Calculated properties

| formula | space group | system | method | remark | result |
|---|---|---|---|---|---|
| orthorhombic ZnSiN$_{2}$ | Pna2$_{1}$ | point defect Pd$_{Si}$, 1 of 8 replaced | DFT (PBEsol) | - | net spin moment of the cell 2 μB; largest spin moment on one atom 0.636 μB |
| Mg6AuGa | I4/mmm | (100) surface, 12.3 Å film | hybrid DFT (HSE06) | doubtful: it includes the strain energy of another functional's geometry | surface energy 0.62 J/m² |
| monoclinic AgSi$_{2}$P$_{3}$ | Cm | - | SevenNet-l3i5 (machine-learned potential) | - | shear modulus (Hill average) 25.67 GPa; Young's modulus (Hill average) 68.60 GPa; Poisson's ratio (Hill average) 0.336; longitudinal speed of sound in a polycrystal 5.319 km/s; transverse speed of sound in a polycrystal 2.643 km/s; elastic Debye temperature 328.9 K |
| monoclinic In$_{2}$Al$_{3}$GaP$_{4}$As$_{2}$ | C2 | - | r2SCAN+SOC | - | volume 22.9 Å³ per atom |
| rhombohedral Pb$_{6}$SnTe$_{7}$ | R$\bar{3}$ | point defect P$_{Te}$ (next to 5 Pb and 1 Sn), 1 of 14 replaced | DFT (r2SCAN) | doubtful | substitution energy 1.34 eV |
| hexagonal Zr$_{2}$TiAl$_{3}$ | P6$_{3}$/mmc | neutral point defect Al$_{Ti}$, relative to the pure elements, supercell of 36 atoms | DFT (PBEsol) | - | defect formation energy -1.00 eV |
| orthorhombic Ta$_{8}$Pt | Fmmm | - | r2SCAN+SOC | - | energy of formation -0.17 eV per atom |
| rhombohedral Ti$_{3}$NiS$_{6}$ | R$\bar{3}$ | (11$\bar{2}$0) slab, thickness t = 5.8 Å | vdW-DF2 | - | electron affinity 5.42 eV |